First-principles data

optB86b-vdW run on V4AgAlC2 [P-6m2] finished: mean atomic volume = 12 A^3/atom
r²SCAN run on orthorhombic Mg₂TeSe [Pmc2₁] finished: ω_max(Γ) of the simulation cell = 298.2 cm⁻¹, mixing energy relative to MgTe and MgSe in the P63mc structure = 13.47 meV per atom
HSE run on tetragonal Cu₄PtAl₅ [P4/mmm] finished: theoretical energy gap = 0.0 eV
HSE run on tetragonal Cs₂CaH₂F₂ [I4/mmm] finished: θD from elastic constants = 228.0 K